orthorhombic TiSiO4 (Cmmm, No. 65); PBE; atomic volume 9.3 Å3/atom
(0001) rhombohedral GaAlO3 surface (R-3, No. 148), 17.9 Å film; r²SCAN; IP 6.88 eV
HfZr3Si4S4 (I4mm); PBEsol; polycrystalline shear wave velocity 3.990 km/s; Debye temperature (elastic) 516.9 K
hexagonal LaPtIn (P-62m, No. 189); PBEsol; atomic volume 23.2 Å3/atom
(001) tetragonal WGe2 surface (I4/mmm, No. 139), 4.1 Å film; PBEsol; workfunction 4.58 eV
(110) face-centered cubic Pt surface, 4.2 Å film; RPBE+SOC; workfunction 5.06 eV; vs experiment: work function = 5.5 eV (single crystal, (110) face)
triclinic SiGe3N4O2 (P1, No. 1); PBEsol (remark: doubtful: it includes the strain energy of another functional's geometry); ΔHf -0.88 eV atom⁻¹
(0001) corundum-type Ti2O3 surface, 6.9 Å film; SevenNet-0 (machine-learned potential); specific surface energy 1.15 J m-2
(100) orthorhombic Ag2PdSn surface (Pmmn, No. 59), 9.4 Å film; r²SCAN; mean nearest-neighbour distance 2.783 Å; geometric slab thickness excluding atomic radii 7.388 Å; shortest nearest-neighbor distance 2.663 Å
(11-20) trigonal AuCuSn2 surface (P-3m1, No. 164), 4.3 Å film; PET-MAD-S 1.6 (machine-learned potential); specific surface energy 0.76 J m-2
trigonal Hf4TiS2Se8 (P3m1, No. 156), neutral antisite Ti on the Hf sublattice (site 1 of 4), 45-atom cell; PBE+D3(BJ) (remark: doubtful); average DOS within approximately ±0.4 eV of the Fermi level 0.175 states/eV per atom
cubic MgCd3O4 (P-43m, No. 215); MACE-MPA-0 (machine-learned potential); highest zone-center phonon frequency of the computed cell 477.9 cm-1; mixing energy relative to CdO and MgO in the F-43m structure -0.595 meV/atom
(11-20) rhombohedral B2AsSb surface (R3m, No. 160), 8.9 Å film; WC; IP 4.91 eV
trigonal HfSSe (P3m1, No. 156), 2D form, 2 layers; HSE06@PBE (remark: doubtful: the k-mesh, or the interpolation on it, may be too coarse); IP 6.14 eV
monoclinic Pt2GeSi (Cm, No. 8); MACE-MPA-0 (machine-learned potential); atomic volume 16.0 Å3/atom
monoclinic HfZrS4 (C2/m, No. 12); PBE+D3(BJ); atomic volume 21.6 Å3/atom
SnPtSSe3 (P3m1), neutral Cu interstitial, 24-atom cell; PBE+D3(BJ); largest atomic shift in the host crystal 0.345 Å
(110) chalcopyrite BeSnP2 surface, 5.7 Å film; PBEsol; electron affinity χ 5.16 eV
monoclinic Ta4NbC5 (C2/m, No. 12), neutral H at an interstitial site, 30-atom cell; AM05; average DOS within approximately ±0.4 eV of the Fermi level 0.309 states/eV per atom
tetragonal Ga2AlP2Sb (I-4m2, No. 119); PET-OMAD-S (machine-learned potential); atomic volume 22.8 Å3/atom
tetragonal BaMn2As2 (I4/mmm, No. 139), neutral As-site vacancy, 25-atom cell; PBEsol; average DOS within approximately ±0.4 eV of the Fermi level 0.504 states/eV per atom; total spin moment per cell 0.006 μ_B; max. atomic spin moment ms 3.283 μ_B
tetragonal LuNiBi (I-4m2, No. 119), substitutional Si impurity at the Bi site, under -1% of biaxial strain in the (001) plane, 1 in 8; PBEsol; lattice parameter along the a axis 4.413 Å; cell length c 6.285 Å; doped-site bond distance d_avg, averaged over the 4 nearest neighbours 2.595 Å; relative variation of the volume per atom -0.971 %
monoclinic InGaScAlO6 (Cm, No. 8); PBE; electron effective mass 0.33 m_0
Ag3In4Bi (Pm); PBEsol; atomic volume 23.0 Å3/atom